In the lab, Zr (P63/mmc) shows a density of 6.52 g/cm³ (α, hcp, 293 K) and a = 3.231 Å (α, hP2). Within r²SCAN, alpha-zirconium in P63/mmc is found to have a theoretical density of 6.441 g/cm³, an average distance from each atom to its closest neighbor of 3.187 angstrom, a lattice parameter along the a axis of 3.246 angstrom, a c lattice constant of 5.156 angstrom and a minimum nearest-neighbour distance for Zr of 3.187 angstrom.
Within r²SCAN, Au3In in Pm-3m is found to have a theoretical density of 15.90 g/cm³, an average distance from each atom to its closest neighbor of 2.965 angstrom, a lattice parameter along the a axis of 4.193 angstrom and a mean bond length between the Au site and its 12 nearest neighbours of 2.965 angstrom.
InBAsSb in Pm was studied in r²SCAN, where its theoretical density equals 5.832 g/cm³, its average distance from each atom to its closest neighbor equals 2.359 angstrom, its lattice parameter along the a axis equals 5.973 angstrom, its lattice parameter b equals 3.597 angstrom, its c lattice constant equals 8.567 angstrom and its lattice parameter β (conventional cell) equals 94.48 degrees.
Within r2SCAN+D3(BJ), SnCdO2 in P4mm is found to have a theoretical density of 6.545 g/cm³, an average distance from each atom to its closest neighbor of 2.185 angstrom, a lattice parameter along the a axis of 3.887 angstrom, a c lattice constant of 4.420 angstrom and a mean bond length between the Cd site and its 4 nearest neighbours of 2.233 angstrom.
In the lab, NiAl (Pm-3m) shows a density of 5.86 g/cm³. Within GGA-PBEsol, nickel monoaluminide in Pnma is found to have a theoretical density of 5.959 g/cm³, an average distance from each atom to its closest neighbor of 2.442 angstrom, a lattice parameter along the a axis of 4.695 angstrom, a lattice parameter b of 4.107 angstrom, a c lattice constant of 4.952 angstrom and a mean bond length between the Al site and its 8 nearest neighbours of 2.527 angstrom.
GaAlPSb in R3m was studied in rev-vdW-DF2, where its theoretical density equals 4.125 g/cm³, its average distance from each atom to its closest neighbor equals 2.459 angstrom, its lattice parameter along the a axis equals 4.136 angstrom, its c lattice constant equals 20.33 angstrom and its mean bond length between the P site and its 4 nearest neighbours equals 2.461 angstrom.
InGaPAs in P3m1 was studied in GGA-PBE, where its theoretical density equals 4.807 g/cm³, its average distance from each atom to its closest neighbor equals 2.509 angstrom, its lattice parameter along the a axis equals 4.117 angstrom, its c lattice constant equals 6.835 angstrom and its mean bond length between the As site and its 4 nearest neighbours equals 2.570 angstrom.
When AgBr (Fm-3m) is measured, the density is 6.32 g/cm³ and a = 5.767 Å (rock salt). rock-salt AgBr in Fm-3m was studied in GGA-PBE, where its theoretical density equals 6.267 g/cm³, its average distance from each atom to its closest neighbor equals 2.919 angstrom, its lattice parameter along the a axis equals 5.838 angstrom and its mean bond length between the Br site and its 6 nearest neighbours equals 2.919 angstrom.
As measured, Cu (Fm-3m) has a density of 8.9 g/cm³ (fcc). Cu in Fm-3m was studied in DFT-LDA (remark: doubtful), where its theoretical density equals 9.649 g/cm³.
Within GGA-PBE, potassium hexahydridoplatinate in Fm-3m (+2.4% biaxial strain in the (110) plane) is found to have a theoretical density of 3.296 g/cm³, an average distance from each atom to its closest neighbor of 1.924 angstrom, a shortest center-to-vertex distance in the K coordination polyhedron of 2.880 angstrom, a longest K bond length in the first coordination shell of 2.987 angstrom and a lattice strain Δd/d_0 of the (110) planes of -1.685 %.
In experiments on GeSe (Pnma), the density is 5.6 g/cm³. germanium selenide in P63mc was studied in rev-vdW-DF2, where its theoretical density equals 4.426 g/cm³, its average distance from each atom to its closest neighbor equals 2.610 angstrom, its lattice parameter along the a axis equals 4.747 angstrom, its c lattice constant equals 5.830 angstrom and its minimum nearest-neighbour distance for Ge equals 2.610 angstrom.
Ag2Hg in I4/mmm was studied in GGA-PBE, where its theoretical density equals 11.81 g/cm³, its average distance from each atom to its closest neighbor equals 2.948 angstrom, its lattice parameter along the a axis equals 3.092 angstrom, its c lattice constant equals 12.24 angstrom and its minimum nearest-neighbour distance for Hg equals 3.034 angstrom.
Within GGA-PBEsol, Ba3Sc2S6 in I4/mmm is found to have a theoretical density of 3.890 g/cm³, an average distance from each atom to its closest neighbor of 2.625 angstrom, a lattice parameter along the a axis of 4.898 angstrom, a c lattice constant of 24.70 angstrom and a mean bond length between the Sc site and its 5 nearest neighbours of 2.474 angstrom.
Y2ZnZrO6 in P21/c was studied in GGA-PBE, where its theoretical density equals 5.667 g/cm³, its average distance from each atom to its closest neighbor equals 2.100 angstrom, its lattice parameter along the a axis equals 8.149 angstrom, its lattice parameter b equals 5.382 angstrom, its c lattice constant equals 5.754 angstrom and its lattice parameter β (conventional cell) equals 91.38 degrees.
GaAlAs2 in Cm was studied in r²SCAN, where its theoretical density equals 4.486 g/cm³ and its average distance from each atom to its closest neighbor equals 2.455 angstrom.
Experiment gives Na0.5K0.5Cl (alloy, Fm-3m) a density of 2.0368 g/cm³ (directly measured bulk density, includes Schottky defects). Within r²SCAN, NaKCl2 in P4/mmm is found to have a theoretical density of 2.037 g/cm³, an average distance from each atom to its closest neighbor of 3.000 angstrom, a lattice parameter along the a axis of 4.251 angstrom, a c lattice constant of 5.999 angstrom and a mean bond length between the K site and its 6 nearest neighbours of 3.004 angstrom.
Within GGA-PBEsol, BaPbTi2O6 in P4/mmm is found to have a theoretical density of 7.209 g/cm³, an average distance from each atom to its closest neighbor of 2.139 angstrom, a lattice parameter along the a axis of 5.590 angstrom, a c lattice constant of 3.953 angstrom and a mean bond length between the Ba site and its 12 nearest neighbours of 2.800 angstrom.
Within r²SCAN, Mg3Hg3Zn2S8 in C2/m is found to have a theoretical density of 5.330 g/cm³, an average distance from each atom to its closest neighbor of 2.402 angstrom, a lattice parameter along the a axis of 27.20 angstrom, a lattice parameter b of 3.700 angstrom, a c lattice constant of 6.579 angstrom and a lattice parameter β (conventional cell) of 92.16 degrees.
Within GGA-PBE, AuCu3-type LaPd3 (remark: doubtful) is found to have a theoretical density of 10.05 g/cm³.
Nb4C3N in Pm-3m was studied in GGA-PBEsol, where its theoretical density equals 8.038 g/cm³, its average distance from each atom to its closest neighbor equals 2.216 angstrom, its lattice parameter along the a axis equals 4.433 angstrom and its mean bond length between the Nb site and its 6 nearest neighbours equals 2.216 angstrom.
When CoTe (hexagonal, P63/mmc) is measured, the density is 8.8 g/cm³ (298 K). Within GGA-PBEsol, cobalt(II) telluride in Cmcm is found to have a theoretical density of 9.269 g/cm³, an average distance from each atom to its closest neighbor of 2.576 angstrom, a lattice parameter along the a axis of 3.850 angstrom, a lattice parameter b of 6.672 angstrom, a c lattice constant of 5.204 angstrom and a mean bond length between the Co site and its 8 nearest neighbours of 2.583 angstrom.
Within GGA-PBEsol, SrHg2CO in P3m1 is found to have a theoretical density of 9.240 g/cm³, an average distance from each atom to its closest neighbor of 2.329 angstrom, a lattice parameter along the a axis of 3.897 angstrom, a c lattice constant of 7.061 angstrom and a mean first-shell distance at the Hg site of 2.249 angstrom.
LiNiO6Cl in P312 was studied in GGA-PBE, where its theoretical density equals 3.648 g/cm³, its average distance from each atom to its closest neighbor equals 1.768 angstrom, its lattice parameter along the a axis equals 4.683 angstrom, its c lattice constant equals 4.724 angstrom and its mean bond length between the Cl site and its 6 nearest neighbours equals 1.688 angstrom.
NiCuIn in P3m1 was studied in GGA-PBE, where its theoretical density equals 8.904 g/cm³, its average distance from each atom to its closest neighbor equals 2.555 angstrom, its lattice parameter along the a axis equals 4.225 angstrom, its c lattice constant equals 2.860 angstrom and its mean bond length between the Ni site and its 11 nearest neighbours equals 2.741 angstrom.
Within GGA-PBEsol, Ni3Fe in Pmmn is found to have a theoretical density of 9.105 g/cm³, an average distance from each atom to its closest neighbor of 2.450 angstrom, a lattice parameter along the a axis of 3.994 angstrom, a lattice parameter b of 4.943 angstrom, a c lattice constant of 4.284 angstrom and a minimum nearest-neighbour distance for Ni of 2.447 angstrom.
Within DFT-LDA, Na2Hg2CS in P-6m2 is found to have a theoretical density of 6.881 g/cm³, an average distance from each atom to its closest neighbor of 2.581 angstrom, a lattice parameter along the a axis of 4.174 angstrom, a c lattice constant of 7.858 angstrom and a mean bond length between the S site and its 3 nearest neighbours of 2.410 angstrom.
LiLa4AgO8 in Cmmm was studied in DFT-LDA, where its theoretical density equals 7.263 g/cm³, its average distance from each atom to its closest neighbor equals 2.096 angstrom, its lattice parameter along the a axis equals 5.300 angstrom, its lattice parameter b equals 13.01 angstrom, its c lattice constant equals 5.296 angstrom and its mean bond length between the Ag site and its 4 nearest neighbours equals 1.919 angstrom.
Within PBE+D3(BJ), Ga2Sb2SeTe5 in Cm is found to have a theoretical density of 6.543 g/cm³, an average distance from each atom to its closest neighbor of 2.804 angstrom, a lattice parameter along the a axis of 19.27 angstrom, a lattice parameter b of 4.089 angstrom, a c lattice constant of 7.141 angstrom and a lattice parameter β (conventional cell) of 97.12 degrees.
Within r2SCAN+rVV10, CaZnGeSb2 in P-6m2 is found to have a theoretical density of 4.919 g/cm³, an average distance from each atom to its closest neighbor of 2.782 angstrom, a lattice parameter along the a axis of 4.311 angstrom, a c lattice constant of 17.68 angstrom and a mean bond length between the Sb site and its 3 nearest neighbours of 2.690 angstrom.
Mn6NaZnN2 in P4/mmm was studied in DFT-LDA, where its theoretical density equals 6.998 g/cm³, its average distance from each atom to its closest neighbor equals 2.022 angstrom, its lattice parameter along the a axis equals 3.728 angstrom, its c lattice constant equals 7.615 angstrom and its mean bond length between the Na site and its 12 nearest neighbours equals 2.747 angstrom.
Experimentally, HfO2 (Fm-3m) has a density of 10.43 g/cm³ (cubic) and a = 5.115 Å (fluorite). cubic hafnium oxide was studied in GGA-PBEsol, where its theoretical density equals 11.05 g/cm³, its average distance from each atom to its closest neighbor equals 2.174 angstrom, its lattice parameter along the a axis equals 5.020 angstrom and its minimum nearest-neighbour distance for Hf equals 2.174 angstrom.
Within GGA-PBEsol, SnSi3O8 in C2 is found to have a theoretical density of 2.962 g/cm³, an average distance from each atom to its closest neighbor of 1.651 angstrom, a lattice parameter along the a axis of 7.192 angstrom, a lattice parameter b of 7.150 angstrom, a c lattice constant of 7.216 angstrom and a lattice parameter β (conventional cell) of 90.40 degrees.